Computed values

bixbyite In2O3 (space group Ia-3), C on O's site next to a vacancy of O, charge +1, spin 1/2, about C1 symmetry, nucleus: In with 4 O at 2.06 to 2.30 Å and 1 C at 2.12 Å, 2.12 Å from the atom with the most spin / r²SCAN on HSE06 geometries (remark: this charge is never the stable one) / ¹¹⁵In nuclear quadrupole coupling constant: -321 MHz / N↑ − N↓ in the atom's Voronoi cell: -0.006 electrons
polar orthorhombic (Pca21) Hf0.5Zr0.5O2, clamped to the polar phase's (111) plane at 0% biaxial strain, in its own lowest orientation, one quasi-random Hf16Zr16O64 cell / r²SCAN+rVV10 (remark: not checked against measurements) / total energy difference with respect to the Pca2_1 ferroelectric film: 0.0 meV per formula unit
amorphous In-Ga-Zn oxide (In:Ga:Zn = 2:3:1), defect-free, quenched sample 1 / LAK ΔSCF on r²SCAN geometries (remark: such values missed their lab check; a learned potential made the glass) / change in the site-averaged binding-energy spacing ΔE_B(O 1s − In 3d) on going from crystalline In₂O₃ to the sample: 0.30 eV / change in mean [BE(O 1s) − BE(Ga 2p)] vs. crystalline β-Ga₂O₃: -0.35 eV / change in the site-averaged binding-energy spacing ΔE_B(O 1s − Zn 2p) on going from crystalline ZnO to the sample: -0.10 eV
O_i in low-density a-InGaZnO₄ (ρ = 4.75 g/cm³), at a site where it rests at charge 0 as a peroxide ion, with O bonded to Ga at 1.84 Å, and O bonded to Zn at 1.90 Å, In at 2.18 Å, Fermi level at the conduction band minimum, against ½O2 / HISS (remark: a learned potential made the glass; not checked against measurements, and a related check on crystals missed; a single hole may be bound too weakly; one site in one model) / formation energy in charge state -1: -0.21 eV
(101) surface of α-cristobalite SiO₂ with a single-silanol density of 4.9 nm⁻², C atom (in C6H16NSi; bonded to 2 H, N and C; one of 2 alike) of the adsorbed product of the step O-H* + SiMe3(NEt2) → O-SiMe2(NEt2)* + CH4, adsorption density 0.61 nm⁻² / PBEsol ΔSCF on r²SCAN+rVV10 geometries (remark: not checked against measurements; the product may have lower forms) / core-level C 1s binding-energy shift (relative to C bonded to 2 H, N and C in gaseous SiMe3(NEt2)): -0.03 eV
otherwise clean Si₀.₅Ge₀.₅(001)-2×1, reaction H* + H* → H2(g) (recombinative desorption) at the two atoms of one dimer (Si-H and Si-H), surface cell area 2.46 nm² / r²SCAN+rVV10 (remark: not checked against measurements; one random arrangement of the alloy) / ΔE to the non-interacting products (reaction energy): 2.03 eV / E_rxn, adsorbed final state, no desorption: 1.98 eV / ΔE_des of the gaseous product: 0.05 eV
reaction 5/2 [Al(N(CH3)2)3]2(g) + TiF4(g) → TiAl(s) + 4 AlF(g) + 15/2 HN(CH3)2(g) + 15/2 CH3NCH2(g) / r²SCAN+rVV10//rev-vdW-DF2 (remark: this method missed its lab check, putting depositions too far uphill) / E_elec(products) − E_elec(reactants): 25.54 eV / Gibbs free energy change at 200 °C for gaseous reactants and products each at 1 bar: 11.99 eV / Gibbs free energy change at 300 °C for gaseous reactants and products each at 1 bar: 9.39 eV / Gibbs free energy change at 400 °C for gaseous reactants and products each at 1 bar: 6.81 eV
reaction Ta(N(CH₃)₂)5(g) + SiH₄(g) → Ta(N(CH₃)₂)4(SiH₃)(g) + HN(CH₃)₂(g) / ωB97M-V//ωB97X-D3(BJ) / Eckart transmission coefficient for the highest-energy transition state at 100 °C: 4.2 / Eckart transmission coefficient for the highest-energy transition state at 200 °C: 2.3 / Eckart transmission coefficient for the highest-energy transition state at 300 °C: 1.7 / Eckart transmission coefficient for the highest-energy transition state at 400 °C: 1.5
polar orthorhombic (Pca21) ZrO₂ with Ga on 3.12% of the cation sites and Ta on 3.12% of the cation sites, zero pressure, one Zr₃₀GaTaO₆₄ SQS / DFT-PBEsol (remark: not checked against measurements) / polycrystalline bulk modulus in the Hill approximation: 199 GPa / VRH shear modulus: 100 GPa
gas-phase dissociative ionization e⁻ + TiCpMe2 → TiMe2⁺ + Cp + 2 e⁻ / B2GP-PLYP-D3(BJ)//ωB97X-D3(BJ) (remark: not checked against measurements) / 0 K thermochemical limit for the reaction: 10.96 eV
one Br atom on free-standing monolayer h-BN with a four-atom hole (one N and its three neighbours) whose 6 rim atoms are replaced by O / r²SCAN+rVV10 (remark: r2SCAN+rVV10 missed the one such barrier measured; the atom probably desorbs more easily than it passes) / through-sheet diffusion barrier measured from the landing position: 1.71 eV
gas-phase reaction between ScBr₃ and atomic H yielding ScBr₂ and HBr by abstraction / PBE0-D3(BJ)//ωB97X-D3(BJ) (remark: the same calculation in ωB97M-V missed its lab check on activation energies; the saddle lies below the separated products) / ΔH‡(298 K) relative to separated reactants on the doublet surface: 7.6 kJ mol⁻¹
Ni(CO)₃⁺ + PF₃⁻ channel in the electron-impact ion-pair dissociation of gas-phase Ni(CO)₃(PF₃) / ωB97M-V//ωB97X-D3(BJ) (remark: not checked against measurements; the double hybrid and the other functionals disagree) / 0 K thermochemical limit for the reaction: 9.00 eV
amorphous oxide with a metal composition of In:Ga:Zn = 5:1:6, In atom (bonded to 4 O; to 6 O without the defect; 2.60 Å from the defect) at an O vacancy (charge 0; the missing O was bonded to 4 In; nearest metals In at 1.5 Å, In at 2.1 Å, In at 2.2 Å, In at 2.6 Å and Zn at 3.7 Å) / LAK on r²SCAN geometries (remark: such values missed their lab check, which had only other elements; a learned potential made the glass) / indium-115 quadrupolar coupling C_Q: 386 MHz
a regular Si-Si bond with added 2 H near the interface of SiO2 on Si(001), 0.2 Å into the amorphous SiO2 from interface 2 / DFT-HSE06 (remark: one site in one model; the passivant doesn't stay bonded at the defect; the defect moves or rebonds away from this site; this method missed its lab check) / isotropic Si-29 hyperfine coupling constant of the atom with the largest spin density, charge state +1: -123.4 MHz
bare RuAl(110), surface Al atom (bonded to 6 Ru and 2 Al, and to F of the adsorbate; 0.1 Å above the adsorbate-free surface's top heavy atom; one of 2 alike) beside intact adsorbed WF6, coverage 1.00 per nm² / RPBE ΔSCF on r²SCAN+rVV10 geometries (remark: its lab check passed, but had no case like this; partly dissociated, with a bond stretched by over 18%; its calibration, in a metal, may not carry over; at best metastable, as a reacted form is lower) / binding energy of the Al 2p3/2 photoemission line (zero at the Fermi level, calibrated using one measured line): 72.48 eV